Simulation summary

We ran LAK ΔSCF on r2SCAN geometries on a Hf atom (bonded to 7 O at 2.15 to 2.28 Å and 1 N at 2.19 Å; bonded to the added N; 3.1 Å into the monoclinic HfO2(010) from the electrode's outer plane) at N on O's site (2.1 Å into the monoclinic HfO2(010) from the electrode's outer plane) in a stack of monoclinic HfO2(010) between TiN(001) electrodes with 3.7 more O per nm² (remark: atoms' shifts narrowly missed their lab check; one small model of the interface; the oxide's binding energies are probably too high) and found that its ΔE$_{B}$(Hf 4f) relative to HfF$_{4}$ vapor (solid referred to the Fermi level, vapor to the vacuum level) is -8.14 eV.